Simulation summary

Q: What does PBEsol give for a (111)-cut slab of TaRh$_3$ (about 11 Å thick)?
A: The DOS within ~0.2 eV of E$_F$ is 0.824 states/eV per atom.

Task: estimate the r2SCAN result for Cr$_4$AuGeC$_2$ (P$\bar{6}$m2, #187).
Answer: DOS within ~0.2 eV of E$_F$ 0.864 states/eV per atom

Task: estimate the PBEsol result for the (010) face of Ni$_7$Zn$_3$ (C2/m, #12) (5.4 Å film).
Answer: DOS within ~0.2 eV of E$_F$ 1.200 states/eV per atom, spin polarization near E$_F$ -54.73 % and maximum site-projected spin moment 0.588 μB

Q: What does r2SCAN+rVV10 give for the (100) face of TaW (P$\bar{1}$, #2) (10.5 Å film)?
A: The DOS within ~0.2 eV of E$_F$ is 0.924 states/eV per atom.

Task: estimate the r2SCAN result for the (001) surface of rock-salt ScAs (Fm-3m) (8.1 Å film).
Answer: DOS within ~0.2 eV of E$_F$ 0.101 states/eV per atom

Q: What does PBEsol give for a (001)-cut slab of Fe$_5$Co$_6$Al (about 12 Å thick ({110} on the underlying cubic axes))?
A: The DOS within ~0.2 eV of E$_F$ is 0.654 states/eV per atom, the spin polarization near E$_F$ is -44.93 % and the maximum site-projected spin moment is 2.881 μB.

Task: estimate the SOGGA result for a (10$\bar{1}$0)-cut slab of FePt$_2$ (about 13 Å thick).
Answer: DOS within ~0.2 eV of E$_F$ 0.858 states/eV per atom, spin polarization near E$_F$ -44.19 % and maximum site-projected spin moment 3.153 μB

Task: estimate the HISS result for the (100) surface of Ti2RuB2 (P4/mbm) (11.6 Å film).
Answer: DOS within ~0.2 eV of E$_F$ 0.358 states/eV per atom

Q: What does mBEEF give for the (001) face of Ag$_3$Al (C2/c, #15) (7.0 Å film) (remark: doubtful)?
A: The DOS within ~0.2 eV of E$_F$ is 0.406 states/eV per atom.

Q: What does PBEsol give for the (11$\bar{2}$0) face of AgIn$_3$ (P$\bar{6}$m2, #187) (8.1 Å film)?
A: The DOS within ~0.2 eV of E$_F$ is 0.441 states/eV per atom.

Task: estimate the LDA result for HfTaSe2Te2 (P2/m).
Answer: DOS within ~0.2 eV of E$_F$ 0.459 states/eV per atom

Task: estimate the rev-vdW-DF2 result for the (110) face of orthorhombic palladium monosilicide (5.8 Å film).
Answer: DOS within ~0.2 eV of E$_F$ 0.446 states/eV per atom